Computed values

clean TiN(100), tetrakis(dimethylamido)hafnium adsorbed on a full inhibitor layer of acetic acid (bound by AcOH → C2H3O2* + ½ H2; 5.6 per nm²), less one molecule per cell,, 1.78 nm² cell by r2SCAN+rVV10 (remark: its electronic state is in doubt) -> d_min(H_molecule–Ti_surface) 2.43 Å, height of the precursor's Hf relative to the undisturbed layer's topmost non-H atom 1.5 Å, Q_Bader(adsorbate) 0.02 e
gaseous MoBr(CO)4⁻, anion of: bromotetracarbonylmolybdenum by ωB97M-V//ωB97X-D3(BJ) -> multiplicity of the most stable spin state 1
amorphous SiOCN with 11% H (modelled as Si40O40N18C10H14), reaction Si-N + NH3 → Si-NH2 + H-N of one molecule with one Si-N bond, at one 1.73 Å bond picked as typical, with the attacked Si bonded to 2 O, 1 N and 1 C, and the leaving N to 3 Si at angles of 116° and 118° to the bond by PBE0-D3(BJ) on r2SCAN+rVV10 geometries (remark: not checked against measurements; the glass is a bond-switching model) -> pre-reaction complex (PRC) formation energy from the free gas molecule and the empty glass host -0.63 eV
gas-phase abstraction Cu(iPr-amd) + OH → Cu(CH3CH(CH3)NC(CH2)NCH(CH3)CH3) + H2O, iPr-amd: N,N'-diisopropylacetamidinate by ωB97X-D3(BJ) -> distance between the C and H atoms of the reacting bond in the first reactant 1.10 Å, BO_Mayer(C–H) of the reacting bond in reactant 1 0.94, q_Hirshfeld(Cu) in the first reactant 0.36 e, q(C) at the reaction center of reactant 1 (Hirshfeld) -0.11 e
first intermediate in the aqueous cleavage of the Si-O bond of SiH-O at a corner of the cage Si4O6, whose other corners bear H (a cluster model of hydrogen silsesquioxane) by water (helped by H3PO4), 3 further explicit waters, etchant at 1 mol/L, associative path; at this point: adduct by ωB97M-V/SMD//B3LYP-D4 -> Si–O(leaving group) Wiberg bond index 0.63, IAO partial charge of the central Si 1.60 e, net atomic charge of the leaving O from IAO population analysis -1.00 e
bare NiSi(010), in the setting Pnma, whose b is the shortest axis, C atom (in CH3; bonded to 3 H, and to Si of the surface; one of 2 alike) of reacted InMe3 (split into CH3In (on Ni and Si) and 2 × CH3 (on Si)), coverage 0.89 per nm² by RPBE ΔSCF on r2SCAN+rVV10 geometries (remark: its lab check passed, but had no case like this; the thin slab distorts; the surface is metastable, as it has a lower form; other products may be lower) -> binding energy E_b of the carbon 1s level with respect to the Fermi energy after calibration to one experimental line 283.64 eV
hydroxyl-terminated α-Al2O3(0001), 15.3 bridging OH per nm², reaction O-H* + RuCp2 → O-Ru(C5H5)* + CpH (first ligand exchange), 1.37 nm² cell by rev-vdW-DF2//r2SCAN+rVV10 (remark: r2SCAN+rVV10 missed its lab check on barriers; a lower path may exist) -> activation barrier from the adsorbed state 3.34 eV, TS energy vs. separated reactants 2.64 eV, energy barrier of the reverse surface reaction, from adsorbed products 0.12 eV
cubic Sc2O3, substitutional Ti on the Sc site, on the 8a site with 6 O neighbours at a mean 2.12 Å by HSE06 -> Ti–O nearest-neighbour bond length for charge +1 1.97 Å, off-centre displacement of the Ti atom at charge +1 0.01 Å, Ti–O nearest-neighbour bond length for charge 0 2.08 Å, off-centre displacement of the Ti atom at charge 0 0.00 Å, Ti–O nearest-neighbour bond length for charge -1 2.18 Å, off-centre displacement of the Ti atom at charge -1 0.00 Å